Simulation summary

At the r2SCAN + dilute-defect thermodynamics level, Al6Re (Cmcm) (0.2 at.% excess Re) (remark: this method missed its lab check on diffusion in compounds; a lower path may exist; may depend on the cell's size) shows an effective diffusion activation energy parallel to c at 300 °C, divacancy mechanism, including formation and migration terms of 6.22 eV.